First-principles data

Calculations on SrPtSnGe2 [I4mm] with r²SCAN yield a reflectance at 450 nm of 49 %, a reflectance at 550 nm of 50 %, a reflectance at 633 nm of 52 % and a reflectance at 650 nm of 53 %.
Calculations on Sm3GaO6 [Cmc21] with r²SCAN yield a stiffness matrix element C44 of 56.8 GPa, a stiffness matrix element C55 of 48.6 GPa and a stiffness matrix element C66 of 47.9 GPa.
With r²SCAN, we obtain for TlCdHfF7 [Cmcm] a nearest-neighbour Hf–F distance of 2.01 angstrom, a nearest-neighbour Cd–F distance of 2.23 angstrom and a nearest-neighbour Tl–F distance of 2.96 angstrom.
Calculations on La3Ag3Ga [C2/m] with r²SCAN yield an average volume per atom of 27 Å^3/atom.
With r2SCAN+rVV10, we obtain for KRuP [P4/nmm] an ε1 at 633 nm of 7.0 and an imaginary part of the dielectric constant at a wavelength of 633 nm of 7.7.
Calculations on TaV2Sb [P42/mmc] with r²SCAN yield a shortest V–V distance of 2.43 angstrom, a shortest Ta–Ta distance of 2.59 angstrom and a nearest-neighbour V–Sb distance of 2.81 angstrom.
With r2SCAN+rVV10, we obtain for 1T-PdS2 a nearest-neighbour Pd–S distance of 2.39 angstrom.
With r²SCAN, we obtain for the Mössbauer hyperfine parameters of 189Os in Rb3TlOs2O8 [P-3m1] an osmium isomer shift δIS (rel. to Ir-189 source) of -1.52 mm/s.
With r²SCAN, we obtain for La2Pt3ZnP4 [P-4m2] a product of resistivity and electron mean free path along the least favourable axis of 65.3 ×10⁻¹⁶ Ω m².
Calculations on C7H9NO3 [P21/c] with r2SCAN+rVV10 yield an average volume per atom of 9 Å^3/atom.
Calculations on La2ZnTi3O10 [I-4m2] with r²SCAN yield an energy spacing of the two uppermost valence bands of 0.00 eV.
With r²SCAN, we obtain for Cu3Ag [Pmmm] a product of resistivity and electron mean free path along the least favourable axis of 8.42 ×10⁻¹⁶ Ω m².
With r2SCAN+rVV10, we obtain for Cs3K2AuSb2 [R-3m] an ab-plane hole mass of 2.1 m0 and a mh* along c of 0.80 m0.
Calculations on MgCrSF5 [P1] with r2SCAN+U yield an electron effective mass for density of states calculations of 25 m0, an effective DOS Nc (T = 300 K) of 3.1e+21 cm^-3, an energy of the next same-spin conduction band above the lowest conduction band of 0.28 eV, a hole DOS mass mdh of 25 m0, an effective density of states in the valence band at room temperature of 3.1e+21 cm^-3 and a VB1–VB2 splitting in the spin channel of the VBM of 0.08 eV.
Calculations on C8H12BrN3O3S [P21] with r2SCAN+rVV10 yield an E_above_hull of 202 meV atom⁻¹, a cohesive energy per atom of 4.52 eV atom⁻¹ and a volumetric mass density of 1.90 g/cc.
With HSE06, we obtain for Ti11O14 [P-1] a theoretical Eg of 0.8 eV.